Simulation summary

| Formula | Symmetry | Case | Method | Remark | A_iso(⁴³Ca) [MHz] | Anisotropic ⁴³Ca hyperfine constant b (A∥ = a + 2b) [MHz] |
|---|---|---|---|---|---|---|
| cubic Y2O3 | No. 206 | nearest-neighbor H_{i}–Ca_{Y} pair, charge -1, spin 1/2, on the Y site with 6 O at a mean 2.28 Å, about C1 symmetry, nucleus: Ca with 6 O at 2.36 to 2.38 Å, part of the defect, 4.15 Å from the atom with the most spin | DD-PBE0 on HSE06 geometries | this charge is never the stable one; the isotropic part lacks core polarization | -2.44 | -0.50 |
| wurtzite GaN | No. 186 | nearest-neighbor Mg_{Ga}–Ca_{Ga} pair, charge -1, spin 1/2, about Cs symmetry, nucleus: Ca with 4 N at 2.21 to 2.26 Å, part of the defect, 2.23 Å from the atom with the most spin | r²SCAN on HSE06 geometries | the isotropic part lacks core polarization | -14.1 | -7.28 |